- MgIn2HfO6 (P-6m2): DFT (PBE) electron effective mass m* 0.71 m_0
- Sr2HfSnO6 (Fm-3m): DFT (r2SCAN) electron effective mass m* 0.36 m_0